With r2SCAN, we obtain for Co$_{6}$MgP$_{4}$ in No. 187 (+2% axial strain along [0001] at fixed cross-section) a mean distance to the nearest neighbour of 2.255 Å, a shortest distance from Mg to its first shell of neighbours of 2.697 Å and a longest distance from Mg to its first shell of neighbours of 2.821 Å.